Computed values

[optB88-vdW] Cd3SbCl3 (Pm-3m), on the lattice of Cd3SbBr3: density of states within about 0.2 eV of the Fermi level = 0.138 states/eV per atom, shear modulus (Hill average) = 15.49 GPa, Young's modulus (Hill average) = 39.70 GPa, elastic constant C11 = 60.84 GPa, elastic constant C12 = 15.02 GPa, elastic constant C44 = 11.86 GPa
[DFT-r2SCAN] Ti5Al2C3 (R-3m), +2% biaxial strain in the (11-20) plane, other dimensions held: density of states within about 0.2 eV of the Fermi level = 0.324 states/eV per atom, energy relative to the unstrained cell = 12.29 meV/atom, mean in-plane stress, positive in tension = 7.145 GPa
[r2SCAN+D3(BJ)] MAX-phase Ti2GaN, +2.25% uniaxial strain along [0001]: density of states within about 0.2 eV of the Fermi level = 0.392 states/eV per atom, energy relative to the unstrained cell = 5.134 meV/atom, uniaxial stress, positive in tension = 5.811 GPa
[DFT-PBEsol] MoWAl2Co4 (Amm2), on the lattice of MoWIr2Co4: density of states within about 0.2 eV of the Fermi level = 0.784 states/eV per atom, spin polarisation near the Fermi level = 0.20 %, largest spin moment on one atom = 0.353 μB
[DFT-HSE06] InBAsSb (P4/mmm): density of states within about 0.2 eV of the Fermi level = 0.368 states/eV per atom, mean Fermi velocity = 12.17 10⁵ m/s
[DFT-r2SCAN] YPd2 (Fd-3m) (remark: doubtful: two programs disagree under PBEsol): density of states within about 0.2 eV of the Fermi level = 0.451 states/eV per atom
[DFT-r2SCAN] VPbO2 (R-3m): density of states within about 0.2 eV of the Fermi level = 0.525 states/eV per atom, mean Fermi velocity = 2.889 10⁵ m/s, spin polarisation near the Fermi level = 86.24 %
[DFT-PBEsol] ordered Mg0.5Zn1.5La (P4/mmm), +3% shear strain between [110] and [001]: density of states within about 0.2 eV of the Fermi level = 0.789 states/eV per atom, energy relative to the unstrained cell = 1.990 meV/atom, shear stress = 0.949 GPa
[DFT-PBEsol] V3Al2C2N3 (R3m), -2% biaxial strain in the (10-10) plane: density of states within about 0.2 eV of the Fermi level = 0.365 states/eV per atom, energy relative to the unstrained cell = 14.51 meV/atom, mean in-plane stress, positive in tension = -13.84 GPa
[PBEsol+D3] BaAl4 (I4/mmm), -0.75% biaxial strain in the (001) plane: density of states within about 0.2 eV of the Fermi level = 0.257 states/eV per atom, energy relative to the unstrained cell = 0.784 meV/atom, mean in-plane stress, positive in tension = -0.780 GPa
[LAK] WIrO4 (Cmmm): density of states within about 0.2 eV of the Fermi level = 0.226 states/eV per atom
[DFT-r2SCAN] HfSnSe2Te2 (P3m1), at 1.5 GPa: density of states within about 0.2 eV of the Fermi level = 0.148 states/eV per atom
[r2SCAN+D3(BJ)] HNiS2 (Pmn2_1): density of states within about 0.2 eV of the Fermi level = 0.217 states/eV per atom
[DFT (LDA)] MoCr4Mg (F-43m): density of states within about 0.2 eV of the Fermi level = 0.463 states/eV per atom
[DFT-PBEsol] B20 chromium monogermanide, at 3 GPa: density of states within about 0.2 eV of the Fermi level = 0.989 states/eV per atom, spin polarisation near the Fermi level = 24.01 %, largest spin moment on one atom = 0.673 μB
[DFT-PBEsol] VNb2TaSi4 (Pmmm), at 12 GPa: density of states within about 0.2 eV of the Fermi level = 0.550 states/eV per atom